With rev-vdW-DF2, we obtain for CuSn3O4 in P4mm (at 1 GPa) a DOS within ~0.2 eV of EF of 0.212 states/eV per atom.

Calculations on WRuO4 in Cmmm ((010)-plane biaxial strain: -1%) with PBEsol yield a DOS within ~0.2 eV of EF of 0.439 states/eV per atom, a strain energy of 4.885 meV/atom and a mean in-plane normal stress in the tension-positive convention of -7.248 GPa.

With r²SCAN+rVV10, we obtain for TaZr2N3 in I4/mmm (+4.5% uniaxial strain along [100]) a DOS within ~0.2 eV of EF of 0.378 states/eV per atom.

With LDA, we obtain for La2CuAl in P4/mmm (-0.5% uniaxial strain along [001]) a DOS within ~0.2 eV of EF of 0.882 states/eV per atom and an average band velocity magnitude at EF of 3.209 10⁵ m/s.

With PBEsol, we obtain for MoO2 in P4_2/mnm (keeping the HfO2 lattice) a DOS within ~0.2 eV of EF of 0.942 states/eV per atom.

Calculations on Sr2TiBiO6 in Fm-3m with LAK yield a DOS within ~0.2 eV of EF of 0.194 states/eV per atom.

Calculations on Zr2Ti3N5 in C2/m (under 1.5 GPa) with PBEsol yield a DOS within ~0.2 eV of EF of 0.396 states/eV per atom.

With r²SCAN, we obtain for SnSi4CGe4 in Cm ((001)-plane biaxial strain: +0.8%) a DOS within ~0.2 eV of EF of 0.074 states/eV per atom, a strain energy of 1.339 meV/atom and a mean in-plane normal stress in the tension-positive convention of 1.396 GPa.

With LDA, we obtain for RhNiAl2 in P4/mmm a DOS within ~0.2 eV of EF of 0.427 states/eV per atom and an average band velocity magnitude at EF of 4.763 10⁵ m/s.

In the lab, unstrained Ni3Fe (Cu3Au type, Pm-3m) shows an ordered moment of 2.99 μB (for Fe, ordered state). Calculations on Ni3Fe in R-3m (under uniaxial strain of +2% in the [11-20] direction) with LAK yield a DOS within ~0.2 eV of EF of 0.814 states/eV per atom, an average band velocity magnitude at EF of 3.904 10⁵ m/s, a near-EF spin polarization of -69.58 % and a largest atomic spin magnetic moment of 2.882 μB.

With MS2, we obtain for WC-type WN a DOS within ~0.2 eV of EF of 0.497 states/eV per atom and an average band velocity magnitude at EF of 7.270 10⁵ m/s.

With rSCAN, we obtain for TaW4Nb3 in Cmmm (+2.25% shear deformation between [001] and [010]) a DOS within ~0.2 eV of EF of 0.676 states/eV per atom.

Calculations on MoReS4 in P-6m2 (keeping the MoReSe4 lattice) with r²SCAN+rVV10 yield a DOS within ~0.2 eV of EF of 0.423 states/eV per atom.

Calculations on Pd2GeSi in Pmn2_1 ((001)-plane biaxial strain: +1.5%) with PBE yield a DOS within ~0.2 eV of EF of 0.243 states/eV per atom, a strain energy of 3.825 meV/atom and a mean in-plane normal stress in the tension-positive convention of 2.469 GPa.

Calculations on MoC in F-43m with PBE yield a DOS within ~0.2 eV of EF of 0.632 states/eV per atom and an average band velocity magnitude at EF of 3.658 10⁵ m/s.

With rev-vdW-DF2, we obtain for ZrMoS4 in P-6m2 (remark: doubtful) a DOS within ~0.2 eV of EF of 0.155 states/eV per atom.